Computed values

1. hydroxylated α-cristobalite SiO2(101) (single silanols, 4.9 OH/nm²), band of the O-H stretch of hydrogen-bonded OH bonded to Si (the lower in wavenumber of 2 such; one mode per cell) at the reacting site after the step O-MoCl4* + H2O → O-MoCl3(OH)* + HCl (earlier: MoCl5 binds at O-H and loses Cl as HCl), supercell cross-section 1.6 nm²: rev-vdW-DF2 (remark: the product may have lower forms) mean length of the stretching bonds 0.985 Å
2. clean Si(001)-2×1, band of the Si-H stretch of SiH bonded to three Si (one mode per cell) at the reacting site after the step GeH3CH3(g) → GeH2CH3* + H* (at the two atoms of one dimer (bare Si and bare Si)), 2.4 nm² cell: rev-vdW-DF2 (remark: the product may have lower forms) mean length of the stretching bonds 1.507 Å
3. β-Si3N4(10-10) with surface densities of 4.5 nm⁻² for NH2 and 4.5 nm⁻² for NH, band of the N-H stretch of weakly hydrogen-bonded NH bonded to Hf and Si (one mode per cell) at the reacting site after the step N-H* + Hf(NMe2)4 → N-Hf(NMe2)3* + HNMe2, supercell cross-section 1.3 nm²: r2SCAN+rVV10 (remark: the product may have lower forms) mean length of the stretching bonds 1.015 Å, Cartesian force constant between the bond's two atoms (along the bond) 40.2 eV/Å², hydrogen-bond length from H to N 2.28 Å